DFT results

We ran r²SCAN+rVV10 on BaCsI3 in Cmcm and found that its average volume per atom is 50.6 Å³/atom.
We ran r2SCAN on a neutral C-site vacancy (VC) in MoTaC in C2/m and found that its change in total cell magnetization due to one vacancy is 0.00 μB.
We ran r2SCAN on the (210) surface of Tb2MgGe2 in P4/mbm and found that its E_vac − EF is 4.00 eV.
We ran the study of a defect (r²SCAN+rVV10, against HSE06's band edges) on Fe on the Zr site (FeZr) in 1T-zirconium disulfide in P-3m1 and found that its formation energy of the defect with the Fermi level at mid-gap, under growth conditions that favour it is 1.43 eV.
When BeCd4Te5 in P3m1 is calculated with r²SCAN+rVV10, the average volume per atom is 32.2 Å³/atom.
We ran r2SCAN on Ti20HfPt3Ba24O72 in P3m1 and found that its E_form is -3.21 eV/atom.
When Ga2InN3 in Cmc21 is calculated with HSE06, the n-type Fermi surface complexity factor Nv*K* from HSE06 is 0.9, the minimum eigenvalue of the electron effective mass tensor at the HSE06 level is 0.17 m_e, the HSE06 electron effective mass along the heaviest direction is 0.18 m_e, the smallest HSE06-calculated vertical energy difference between the electron band and the next band near the CB edge is 2.66 eV, the assured electron complexity factor (HSE06) is 0.9 and the assured conduction-band density of states effective mass at the HSE06 level is 0.17 m_e.
We ran r2SCAN on Y4ThN4 in R-3m and found that its elongation of the equilibrium morphology is 1, its equilibrium crystal shape (ECS) flatness is 1.103, its area-weighted mean surface energy from the Wulff construction is 1.13 J/m^2 and its 5 nm particle formation energy is -1.482 eV/atom.
We ran r²SCAN+U on the VNdO3(010) surface in P21/m and found that its specific surface energy is 1.48 J/m^2.
When the SnSb2Te4(0001) surface in R-3m is calculated with r²SCAN+rVV10, the specific surface energy is 0.16 J/m^2.
We ran r²SCAN+rVV10 on Hg3Rb2Te4 in Pbcn and found that its average volume per atom is 35.6 Å³/atom.
We ran optB86b-vdW on AlPdSr2 in R3m and found that its E_form is -0.47 eV/atom.
When SnZr8Si7 in P-1 is calculated with r2SCAN, the E_form is -0.89 eV/atom.
When corundum-type In2O3 in R-3c is calculated with r2SCAN, the ρ_calc is 7.23 g/cm3, the energy relative to competing phases is 21 meV atom⁻¹ and the cohesion energy is 4.47 eV/atom. In the lab, it shows a density of 7.31 g/cm³ (rhombohedral). In the lab, In2O3 (Ia-3) shows a cohesive energy of 4.46 eV per atom (heats of formation).
When ullmannite-type IrBiS is calculated with HSE06, the calculated lowest direct bandgap is 1.76 eV.
When AlCo6Sc12 in Im-3 is calculated with r2SCAN, the shear modulus is 41 GPa and the elastic modulus (E) is 104 GPa.
We ran HSE06 on Mg4HgS5 in R3m and found that its calculated lowest direct bandgap is 2.29 eV and its bandgap calculated with spin–orbit coupling (SOC) is 2.28 eV.
We ran r2SCAN on UY6O12 in R-3 and found that its ρ_calc is 5.98 g/cm3, its energy relative to competing phases is -24 meV atom⁻¹ and its cohesion energy is 7.22 eV/atom.
We ran r2SCAN on the ZnCdMg2O4(102) surface in I-42m and found that its valence band maximum below the vacuum level is 5.69 eV.
We ran r2SCAN on Y5Si2B8 in P4/mbm and found that its net magnetic moment μ is 0.00 Bohr magnetons per atom.
When monoclinic double perovskite strontium gadolinium tantalate is calculated with r2SCAN, the average volume per atom is 14.3 Å³/atom.
We ran r2SCAN on Al2NiY in Cmcm and found that its ρ_calc is 4.72 g/cm3, its energy relative to competing phases is -39 meV atom⁻¹, its cohesion energy is 4.67 eV/atom and its electronic density of states at the Fermi level N(EF) is 0.38 per eV per atom.
We ran the study of a defect in HSE06 (with r²SCAN+rVV10's lattice and size correction) on Na on the Sb site (NaSb) in NdSb3Se6 in P21/m (remark: 4f levels left out) and found that its acceptor transition level of the defect above the valence band maximum (HSE06) is 0.08 eV and its depth of the deepest CTL from the closest band edge (HSE06 hybrid functional) is 0.08 eV.
We ran PBEsol on the BiPtSb(201) surface in P213 and found that its E_vac − EF is 4.42 eV.